Calculated properties

Within DFT-HSE06, ScPd₂Sn [P6₃/mmc, No. 194] (remark: doubtful: it includes the strain energy of another functional's geometry) is found to have a ΔHf of -1.00 eV per atom.
Within SCAN+rVV10, a MgCu₂SiSSe₃(010) slab [Cm, No. 8] (4.0 Å film) is found to have an electron affinity (EA) of 3.13 eV.
a Sc₄Zn₃Al(112̄0) slab [R3̄m, No. 166] (7.0 Å film) was studied in DFT-PBEsol, where its work function φ equals 3.99 eV.
Ba₇Al₁₃ [P3̄m1, No. 164] was studied in optPBE-vdW, where its electronic DOS in a window of about ±0.4 eV centered on the Fermi energy equals 0.474 states/eV per atom.